Simulation summary

With PBEsol0, we obtain for ordered Sn$_{0.5}$Ge$_{0.5}$Se in Pm, monoclinic (+2.4% shear strain between [001] and [010]) (remark: doubtful: the step to a band edge, which was taken from another method's bands, may not hold here) a calculated E$_g$ of 0.87 eV. With HSE06@PBE, we obtain for GeSi5 in I-4m2 (-1.5% biaxial strain in the (001) plane) a calculated E$_g$ of 0.98 eV.